Calculated properties

amorphous In-Ga oxide (In:Ga = 1:5), Ga atom (bonded to 4 O; 3.94 Å from the defect) at interstitial H (charge +1; as a hydroxyl; nearest metals Ga at 2.3 Å, In at 2.6 Å, Ga at 2.7 Å, In at 2.9 Å and In at 2.9 Å) | HSE06 on r2SCAN geometries (remark: such values missed their lab check; a learned potential made the glass; the sign means little, as η is near 1) | quadrupole coupling C_Q of ⁷¹Ga -16.9 MHz
In-Ga-Zn oxide (amorphous, 1:4:1 metal atomic ratio), Ga atom (bonded to 4 O; 3.80 Å from the defect) at an O vacancy (charge 0; the missing O was bonded to 3 Ga; nearest metals Ga at 1.5 Å, Ga at 1.6 Å, Ga at 2.6 Å, Ga at 3.5 Å and Zn at 3.5 Å) | r2SCAN (remark: such values missed their lab check; a learned potential made the glass) | quadrupole coupling C_Q of ⁷¹Ga 11.0 MHz | field-gradient asymmetry η 0.62
non-crystalline Ga2O3, Ga atom (with a share of the trapped electrons; neighbours O at 1.87, 1.96 and 2.02 Å; nearest metal Ga at 2.53 Å; 5.79 Å from the defect) at interstitial H (charge -1; as a hydroxyl; nearest metals Ga at 2.5 Å, Ga at 2.5 Å, Ga at 2.7 Å, Ga at 2.9 Å and Ga at 3.1 Å) | r2SCAN (remark: such values missed their lab check; a learned potential made the glass; metals trap two of the electrons; the sign means little, as η is near 1) | quadrupole coupling C_Q of ⁷¹Ga 22.9 MHz | field-gradient asymmetry η 0.99
amorphous Ga-Zn oxide (Ga:Zn = 5:1), Ga atom (bonded to 4 O at 1.79 to 1.91 Å), defect-free, quenched sample 6 | r2SCAN with semicore states (remark: such values missed their lab check; a learned potential made the glass) | quadrupole coupling C_Q of ⁷¹Ga 15.7 MHz